Calculated properties

[PBE+D3(BJ)] ordered Mg₀.₂Zn₀.₈O (Cm, no. 8), neutral interstitial hydrogen (Hᵢ), 30 atoms per supercell, pure elements as reference (remark: doubtful: it includes the strain energy of another functional's geometry): defect formation energy = 1.4 eV
[GGA-PBEsol] wurtzite AlN (P63mc), (10-10) surface, 10.8 Å film: surface energy γ = 2.3 J m-2
[HSE06] beta-ZrNCl, ultrathin sheet, 2-layer slab: ionization potential (IP) = 7.3 eV
[HSE06@PBE] SnOS (P2₁3, no. 198): calculated minimum direct band gap = 1.178 eV
[GGA-PBEsol] ordered ZnS₀.₈Se₀.₂ (Cm, no. 8): m_h* (harmonic average over directions) = 0.351 mₑ, G_Hill = 33.37 GPa, E_VRH = 87.32 GPa, ν_VRH = 0.308, v_L (polycrystal) = 5.191 km/s
[GGA-PBEsol] K₂MgCl₄(100) surface (I4/mmm, no. 139), 12.3 Å thick film: electron affinity = 1.8 eV
[GGA-PBE] Co2PdNiGe4 (Pm), Cu substituting for Co (6-fold site), 12.5% Cu: N(E) within ~0.4 eV of E_F = 0.363 states/eV per atom
[GGA-PBE] NiB (Cmcm): N(E) within ~0.2 eV of E_F = 0.303 states/eV per atom, average Fermi velocity = 4.307 10⁵ m/s
[LDA] GeSc₂SeTe₃(010) surface (Imm2, no. 44), 5.8 Å thick film (remark: doubtful: it includes the strain energy of another functional's geometry): surface energy γ = 0.4 J m-2
[GGA-PBE] Y₂PtNiBi₂ (R3m, no. 160), gold on the nickel site (AuNi), 1 out of 4: substitution energy = 0.1 eV
[PBE+D3(BJ)] TiSn₂Se₆ (C2/m, no. 12), ultrathin sheet, 2-layer slab: electron work function = 5.6 eV
[PET-OMat-S (machine-learned potential)] AuInSn₂ (P4/mmm, no. 123): mean atomic volume = 25 A^3/atom
[LDA] AgSO₃F (C2/m, no. 12), ultrathin sheet, 2-layer slab: calculated E_gap = 1.9 eV
[r²SCAN] Pd₆GeSi₂ (P6̄2m, no. 189): a = 6.546 angstrom, length of lattice vector c = 3.519 angstrom, crystallographic density D_x = 9.756 g/cm³, avg. NN distance r_NN = 2.477 angstrom, min. internuclear distance = 2.403 angstrom
[GGA-PBEsol] ZrV₂CN₂(112̄0) surface (P3m1, no. 156), 7.6 Å thick film: surface energy γ = 2.4 J m-2
[PW91] theta-CuGa₂(001) surface, 5.8 Å thick film (remark: doubtful: it includes the strain energy of another functional's geometry): surface energy γ = 0.8 J m-2
[PBE+D3(BJ)] RbSrCl₃ (Cmcm, no. 63): mean atomic volume = 32 A^3/atom
[PET-OMAD-S (machine-learned potential)] HfNbCN(110) surface (P4/mmm, no. 123), 9.0 Å thick film: surface energy γ = 1.4 J m-2
[GGA-PBEsol] ordered Sc₀.₅In₀.₅N (P4/mmm, no. 123): elastic modulus C44 = 129.7 GPa
[GGA-PBEsol] Nb₄AlC₃ (P6₃/mmc, no. 194), gallium on the aluminum site (GaAl), x_Ga = 16.7%: N(E) within ~0.4 eV of E_F = 0.290 states/eV per atom
[HSE06] ZrSnS₄ (P2/m, no. 10), ultrathin sheet, 2-layer slab: electron affinity = 6.2 eV
[PBE0@PBE] Rb₄PtPdC₄(112̄0) surface (P3̄m1, no. 164), 8.0 Å thick film: calculated minimum direct band gap = 2.363 eV
[GGA-PBE] TiNbCN (R3m, no. 160): N(E) within ~0.4 eV of E_F = 0.351 states/eV per atom
[GGA-PBEsol] Fe₅Co₃ (Im3̄m, no. 229), nickel on the cobalt site (NiCo), 1 out of 12: a = 5.605 angstrom, average nearest-neighbor distance at the 8-coordinate dopant site = 2.441 angstrom, ΔV_atom/V_atom = 0.108 %
[HSEsol] MgAgAs-type ScAuSn: calculated E_LUMO − E_HOMO = 0.298 eV
[GGA-PBEsol] B₂PN (Cm, no. 8): mean atomic volume = 9 A^3/atom
[GGA-PBE] Sb₂Se₃, ultrathin sheet: a = 4.036 angstrom, b-axis lattice constant = 10.47 angstrom, thickness excluding van der Waals radii = 5.874 angstrom
[LDA] GaB2N3 (Imm2), C substituting for N (3-fold site), 1 in 15 (remark: doubtful: it includes the strain energy of another functional's geometry): substitution energy = 4.2 eV
[r²SCAN] Ta₂WMo₂ (Fmmm, no. 69): N(E) within ~0.2 eV of E_F = 0.539 states/eV per atom
[rev-vdW-DF2] ZnPS₃ (C2/m, no. 12), ultrathin sheet, 2-layer slab: cleavage energy = 0.3 J m-2
[GGA-PBE] NiFe, (101)-cut slab, with a thickness of about 8 Å: magnetic moment = 1.7 μB/atom
[r²SCAN] Au, (111)-cut slab, ≈7 Å thick, Au → Ni substitution at the outermost Au sites: N(E) within ~0.2 eV of E_F = 1.597 states/eV per atom, electron spin polarization in an energy window around E_F = -78.81 %, maximum spin magnetic moment on a single atom = 0.930 Bohr magnetons